Calculations on the gas-phase dissociative ionization e⁻ + Sn(OtBu) → Sn + OtBu⁺ (rearranged) + 2 e⁻ with CCSD(T)//ωB97X-D3(BJ) (remark: not checked against measurements; an atom's spin-orbit lowering may be too small) yield a thermochemical threshold at 0 K of 9.23 eV.

Calculations on the gas-phase ion-pair formation e⁻ + Te2 → Te⁺ + Te⁻ + e⁻ (parent molecule: ditellurium) with ωB97M-V//ωB97X-D3(BJ) (remark: not checked against measurements) yield a thermochemical threshold at 0 K of 9.24 eV.

With B2GP-PLYP-D3(BJ)//ωB97X-D3(BJ), we obtain for the gas-phase dissociative ionization e⁻ + c-C4H3F5 → C4H2F5 (SMILES FC1[CH]C(F)(F)C1(F)F) + H⁺ + 2 e⁻ (parent molecule: 1,1,2,2,3-pentafluorocyclobutane) (remark: this method's mean absolute error is over its lab check's limit) a thermochemical threshold at 0 K of 17.90 eV.

Calculations on the gas-phase dissociative ionization e⁻ + Ru(allyl)2 → Ru(allyl)⁺ + allyl + 2 e⁻ with ωB97M-V//ωB97X-D3(BJ) (remark: not checked against measurements; unsure, as CCSD(T) disagrees; a ground state's spin is unsure) yield a thermochemical threshold at 0 K of 9.55 eV.